DFT results

PBEsol on r2SCAN geometries gives interstitial O (3.3 Å into the electrode from the electrode's outer plane; nearest its centre are O at 0.0 Å, W at 2.0 Å and W at 2.0 Å) in a stack of amorphous Al2O3 capacitor with W(110) electrodes and 6.2 excess O atoms per nm² (remark: atoms' shifts narrowly missed their lab check; one small model of the interface; the stack has a lower, rebuilt form) a change in W 4f binding energy on introducing the defect (initial-state model, single atom, higher in value of 2 kinds of site 3.2 Å from the defect centre) of 0.03 eV, a defect-induced ΔE_B(W 4f) (initial state, averaged over 4 atoms 3.6 Å from the defect center) of 0.03 eV, a defect-induced initial-state ΔE_B(W 4f) for one atom at a distance of 3.7 Å from the defect center of -0.01 eV, a defect-induced ΔE_B(W 4f) (initial state, averaged over 2 atoms 3.8 Å from the defect center) of 0.01 eV and a defect-induced initial-state ΔE_B(W 4f) for one atom at a distance of 3.9 Å from the defect center of -0.02 eV.

harmonic transition-state theory on rev-vdW-DF2 gives the reaction Ti(CH3CH(CH3)O)2(NH3)* → Ti(CH3CH(CH3)O)2(NH2)* + H* on N/Ti-terminated TiN(100) (remark: this method missed its lab check on barriers; the barrier may be too low, as DFT didn't follow the whole path) a lg(k_fwd/s⁻¹) at 200 °C of 8.7, a lg(k_fwd/s⁻¹) at 300 °C of 9.3, a lg(k_fwd/s⁻¹) at 400 °C of 9.7 and a 300 °C reverse rate constant per site at unit coverages, log10(k/s⁻¹) of 6.1.

r2SCAN-D4//ωB97X-D3(BJ) gives dissociative electron attachment to gas-phase Ru(OAc)2 producing Ru(OAc)⁻ and OAc (remark: not checked against measurements) a 0 K thermochemical threshold energy of 3.34 eV.

RPBE ΔSCF on r2SCAN+rVV10 geometries gives a surface Ni atom (bonded to 5 Si, and to C and Al of the adsorbate; 0.2 Å above the adsorbate-free surface's top heavy atom) beside intact adsorbed AlMe3 on NiSi(010) (clean surface, Pnma indexing, b = shortest axis) (surface coverage 0.89 nm⁻²) (remark: its lab check passed, but had no case like this; the thin slab distorts; the surface is metastable, as it has a lower form; at best metastable, as a reacted form is lower) a Ni 2p3/2 chemical shift referenced to the substrate's own Ni 2p3/2 line of -0.71 eV.